r2SCAN+rVV10 run on Sn2OH2 (C2/m) finished: mean distance from the H site to its 2 nearest neighbours = 2.010 Å